{"formula": "KGeON", "sg": "Pca21", "case": "(120) slab, terminated by K (out of KGe) over O, N, Ge (out of KGe) and K, from the bulk band edges", "xc": "HSE06", "ionization energy [eV]": 4.80}
{"formula": "LiGdCl4", "sg": "I41/a", "case": "(101) surface, ending in Cl over Li, from the bulk band edges", "xc": "HSE06", "ionization energy [eV]": 8.76}
{"formula": "TaVO4", "sg": "P2/c", "case": "(010) slab, terminated by 2 O over V, from the bulk band edges", "xc": "r2SCAN+U", "ionization energy [eV]": 5.66}
{"formula": "Ba2InMoO6", "sg": "I4/mmm", "case": "(101) surface, ending in half a plane of In over BaO3, from the bulk band edges", "xc": "r2SCAN+U", "ionization energy [eV]": 3.86}
{"formula": "Mg4P6N12S", "sg": "I-43m", "case": "(211) surface, ending in half a plane of N over 2 P, from the bulk band edges", "xc": "HSE06", "ionization energy [eV]": 7.92}
{"formula": "NbO2", "sg": "I41/a", "case": "(100) slab, terminated by O over O and Nb, from the bulk band edges", "xc": "r2SCAN", "ionization energy [eV]": 5.17}
{"formula": "MgB9N", "sg": "R-3m", "case": "(0001) surface, ending in Mg over 3 B, from the bulk band edges", "xc": "HSE06", "ionization energy [eV]": 5.59}
{"formula": "K2NiF4-type Rb2MgF4", "sg": "I4/mmm", "case": "(116) slab, terminated by RbF over half a plane of F and Mg, from the bulk band edges", "xc": "r2SCAN", "ionization energy [eV]": 7.04}